DFT results

r²SCAN run on Ta₅Mo₄Ni in P4/mmm finished: bulk modulus = 233 GPa
r²SCAN run on C15b YMgNi₄ finished: bulk modulus = 134 GPa
r²SCAN run on Y₂Ni₂Sn in P4/mbm finished: bulk modulus = 92 GPa
r²SCAN run on LaYSi in I4/mmm finished: bulk modulus = 58 GPa
r2SCAN+rVV10 run on K₂LiAlBi₂ in Ibam finished: bulk modulus = 22 GPa
r²SCAN run on TaPt₆Cu in P4/mmm finished: bulk modulus = 259 GPa
r²SCAN run on CaInGa in P6̄m2 finished: bulk modulus = 50 GPa
r²SCAN run on Ca₂In₂Ga in C2/m finished: bulk modulus = 43 GPa
r²SCAN run on YRh₂Pt in R3̄m finished: bulk modulus = 186 GPa
r²SCAN run on Ti2NbZn in I4/mmm finished: bulk modulus = 125 GPa
r²SCAN run on HoCuGe in P63mc finished: bulk modulus = 97 GPa
r2SCAN+rVV10 run on C8H10Cl2O4Pb2 in P21/c finished: bulk modulus = 26 GPa
r²SCAN run on LaFeGeN in P4/nmm finished: bulk modulus = 121 GPa
r²SCAN run on Y₄Rh₄Ga in C2/m finished: bulk modulus = 107 GPa
r²SCAN run on LaCu2O4 in C2/c finished: bulk modulus = 158 GPa
r²SCAN run on Nb₄Mn₂In₅ in P2/m finished: bulk modulus = 107 GPa
r²SCAN run on BiAlS₂ in C2/c finished: bulk modulus = 77 GPa
r²SCAN run on Ag₂Mo₂O₅(SeO₃)₂ in C2/c finished: bulk modulus = 52 GPa
r²SCAN run on Ni₃Te₂ in P2₁/m finished: bulk modulus = 78 GPa
r²SCAN run on Sc2CoCu in P4/mmm finished: bulk modulus = 94 GPa
r2SCAN+U run on ZnNiRhO₄ in Imma finished: bulk modulus = 182 GPa
r²SCAN run on La7Os4C9 in C2/m finished: bulk modulus = 108 GPa
r²SCAN run on Sr₃MgPt₈ in R3m finished: bulk modulus = 139 GPa
r²SCAN run on Zr₄C₃N in Pm3̄m finished: bulk modulus = 241 GPa